Computed values

Calculations on vanadium substituting for Si complexed with Ga substituting for Si in 4H-SiC (in its lowest form at each charge) with hybrid DFT (HSE06) (remark: not checked against measurements) yield a minimum principal component of the elastic dipole tensor for q = 0 (positive = expansive) of 5.4 eV, an intermediate principal elastic dipole component, charge 0 (sign convention: positive = expansive) of 10.3 eV and a maximum eigenvalue of the elastic dipole tensor Pij for q = 0 (positive = expansive) of 10.9 eV.
With hybrid DFT (HSE06), we obtain for a N–N defect pair (N_O–N_O) in monoclinic HfO2 (in its lowest form at each charge) (remark: not checked against measurements) a lowest principal value of the force dipole tensor at defect charge q = +4, Fermi level at the top of the valence band (positive when it dilates the crystal) of 4.6 eV, an intermediate principal value of the elastic dipole tensor (positive = expansive) for charge state +4, Fermi level at the VBM of 16.1 eV and a highest principal component of the elastic dipole tensor, P_max (charge state +4, Fermi level at the valence band maximum, positive for expansion of the host) of 20.2 eV.
Calculations on In on Al's site in alpha-Al2O3 [R-3c] (in its lowest form at each charge) with HSEsol (remark: the supercell may bias an open shell's anisotropy; not checked against measurements) yield a lowest principal value of the force dipole tensor at defect charge q = +1, Fermi level at the top of the valence band (positive when it dilates the crystal) of 14.6 eV, an intermediate principal value of the elastic dipole tensor (positive = expansive) for charge state +1, Fermi level at the VBM of 17.5 eV and a highest principal component of the elastic dipole tensor, P_max (charge state +1, Fermi level at the valence band maximum, positive for expansion of the host) of 21.4 eV.
Calculations on a Zn–Cd defect pair (Zn_Ga–Cd_Ga) in hexagonal GaN (in its lowest form at each charge) with DFT (r2SCAN) (remark: the pair may not be bound; not checked against measurements) yield a lowest principal value of the force dipole tensor at defect charge q = -2, Fermi level at the top of the valence band (positive when it dilates the crystal) of 11.4 eV, an intermediate principal value of the elastic dipole tensor (positive = expansive) for charge state -2, Fermi level at the VBM of 11.6 eV and a highest principal component of the elastic dipole tensor, P_max (charge state -2, Fermi level at the valence band maximum, positive for expansion of the host) of 16.6 eV.
Calculations on a C–As defect pair (C_O–As_Si) in α-quartz SiO2 [P3221] (in its lowest form at each charge) with DFT (r2SCAN) (remark: not checked against measurements) yield a lowest principal value of the force dipole tensor at defect charge q = -1, Fermi level at the top of the valence band (positive when it dilates the crystal) of -2.7 eV, an intermediate principal value of the elastic dipole tensor (positive = expansive) for charge state -1, Fermi level at the VBM of 7.6 eV and a highest principal component of the elastic dipole tensor, P_max (charge state -1, Fermi level at the valence band maximum, positive for expansion of the host) of 17.9 eV.